Computed values

* WMo₂ (001) [Fmmm, orthorhombic], 6.7 Å film: PBE work function 4.6 eV
* RuRhGa2 [Fm-3m]: PBE electronic density of states near the Fermi level (within about 0.2 eV) 0.280 states/eV per atom, mean carrier speed at the Fermi energy 7.804 10⁵ m/s